formula & system & method & remark & core-level Sn 3d5/2 binding energy (from the vacuum level of the adsorbate-free surface, calibrated to one measured line) [eV] \\
\hline
α-cristobalite SiO$_2$(101) surface with 4.9 single silanol groups per nm² & Sn atom (in C6H17N3Sn; bonded to 3 N, and to O of the surface) of the adsorbed product of the step O-Sn(NMe2)3* + H → O-Sn(NMe2)2(NMeCH2)* + H2 (earlier: Sn(NMe2)4 binds at O-H and loses NMe2 as HNMe2), areal coverage of 0.61 per square nanometer & HSE06 ΔSCF on r2SCAN+rVV10 geometries & its lab check passed, but had no case like this; its calibration, in a metal, may not carry over; the product may have lower forms; less sure, as electrons probably drifted into a level that the hole pulls down & 492.85 \\